DFT results

Crystal & Symmetry & System & Method & Result \\
\hline
Si (silicon) & Fd3̄m & primary Si recoil, 144-atom simulation box at 0 K, one trajectory at recoil energy 13.1 eV, 4 bonded Si neighbours, knock-on along [-0.46 -1 -0.53] at 60° to the direction towards one of them, Si atom 4.4 Å forward along the recoil axis and 0.8 Å off it & r²SCAN molecular dynamics & recoil atom kinetic energy after 3.57 fs 12.48 eV; recoil atom kinetic energy after 4.79 fs 12.08 eV; recoil atom kinetic energy after 7.28 fs 11.15 eV; recoil atom kinetic energy after 11.22 fs 9.82 eV; recoil atom kinetic energy after 16.85 fs 8.57 eV; recoil atom kinetic energy after 24.45 fs 6.93 eV \\
SiC (silicon carbide) & F4̄3m & primary C recoil, 4-fold coordinated by Si, 184 atoms in the cell, 0 K, knock-on direction ≈3° from [111] and 68° from an outward bond vector, Si atom 3.2 Å ahead and 1.6 Å off that line, one run with recoil energy 20.6 eV & r²SCAN molecular dynamics & recoil atom kinetic energy after 272.25 fs 0.48 eV \\
AlN (aluminum nitride) & P6₃mc & primary N recoil, wurtzite, PKA bonded to 4 Al, 192-atom supercell at 0 K, recoil direction [-0.79 -0.21 1 -0.34], 40° from the direction to a bonded neighbor, impact parameter 1.2 Å with the Al atom 1.5 Å ahead, single trajectory at a PKA energy of 29.7 eV & r²SCAN molecular dynamics & recoil atom kinetic energy after 26.51 fs 1.46 eV; recoil atom kinetic energy after 38.72 fs 0.92 eV; recoil atom kinetic energy after 58.17 fs 0.47 eV; recoil atom kinetic energy after 86.35 fs 1.81 eV; recoil atom kinetic energy after 131.71 fs 0.15 eV; recoil atom kinetic energy after 196.92 fs 0.29 eV \\
ordered Si₀.₅Ge₀.₅ & F4̄3m & primary Si recoil, one 10.9 eV recoil event along [0.34 0.92 -1] in a 144-atom cell at 0 K, 4-fold coordinated by Ge, launched 49° from the vector to a bonded neighbour, initial line of flight passing 1.0 Å from the Si atom 3.8 Å ahead & r²SCAN molecular dynamics & recoil atom kinetic energy after 415.38 fs 0.04 eV \\
HfO₂ (hafnium dioxide) & - & primary O recoil, monoclinic baddeleyite structure, axes a < b < c, β = 99°, bonded to 3 Hf, 192-atom cell at 0 K, kicked along [0.79 -1 0.68], 33° from pointing at a bonded neighbour, on a line that passes 1.0 Å from the O atom 2.6 Å ahead, one trajectory after a recoil of 29.7 eV & r²SCAN molecular dynamics & recoil atom kinetic energy after 314.62 fs 0.09 eV; recoil atom kinetic energy after 468.37 fs 0.04 eV \\
GaAs & F-43m & recoiling As atom, bonded to 4 Ga, 144-atom cell at 0 K, kicked about 3° off [110], 33° from pointing at a bonded neighbour, on a line that passes 0.2 Å from the As atom 4.0 Å ahead, one trajectory after a recoil of 27.1 eV & r²SCAN molecular dynamics & recoil atom kinetic energy after 61.53 fs 5.83 eV; recoil atom kinetic energy after 90.04 fs 3.87 eV; recoil atom kinetic energy after 133.11 fs 1.16 eV; recoil atom kinetic energy after 200.15 fs 0.24 eV; recoil atom kinetic energy after 305.67 fs 0.14 eV; recoil atom kinetic energy after 455.54 fs 0.46 eV \\
Si3N4 & - & recoiling N atom, β-Si3N4 structure, off the threefold axes, bonded to 3 Si, 182-atom cell at 0 K, kicked about 3° off [10-10], 74° from pointing at a bonded neighbour, on a line that passes 0.2 Å from the N atom 4.2 Å ahead, one trajectory after a recoil of 20.6 eV & r²SCAN molecular dynamics & recoil atom kinetic energy after 27.27 fs 1.07 eV; recoil atom kinetic energy after 40.74 fs 1.69 eV; recoil atom kinetic energy after 58.43 fs 0.68 eV; recoil atom kinetic energy after 88.77 fs 0.18 eV; recoil atom kinetic energy after 130.16 fs 0.22 eV; recoil atom kinetic energy after 196.63 fs 0.07 eV \\
MgO (magnesia) & Fm3̄m & primary O recoil, one 27.1 eV recoil event along [-0.73 -0.14 -1] in a 184-atom cell at 0 K, 6-fold coordinated by Mg, launched 37° from the vector to a bonded neighbour, initial line of flight passing 0.6 Å from the O atom 2.9 Å ahead & r²SCAN molecular dynamics & recoil atom kinetic energy after 28.47 fs 1.83 eV; recoil atom kinetic energy after 42.75 fs 1.23 eV; recoil atom kinetic energy after 63.63 fs 0.32 eV; recoil atom kinetic energy after 93.4 fs 0.97 eV; recoil atom kinetic energy after 138.93 fs 0.64 eV \\